1. a-In-Zn-O (cation ratio In:Zn = 5:1), O atom (bonded to 4 In at 2.08 to 2.21 Å), pristine, quenched model 7: r²SCAN (remark: such values missed their lab check; a learned potential made the glass) ¹⁷O C_Q -1.54 MHz, ηQ 0.19